DFT results

According to GGA-PBEsol, the ordered InP0.5As0.5 (11-20) surface (#166) (3.9 Å thin film) has a γ_surf of 0.56 J m⁻².
At the r²SCAN level, the CsAuO (100) surface (#63) (8.7 Å thin film) shows a calculated bandgap of 1.43 eV.
At the GGA-PBE level, the point defect Tl_Cd in pyrochlore Cd2Ta2O7 (1 out of 8) (remark: doubtful: the moment doesn't fit the electron count, so bands are partly filled on this k-mesh) shows a total magnetization of the cell of 0.889 μ_B and a highest spin magnetic moment among all atomic sites of 0.255 μ_B.
At the optB88-vdW level, the ordered Hf0.5Zr0.5Si (100) surface (#11) (15.9 Å thin film) shows a work function of 3.83 eV.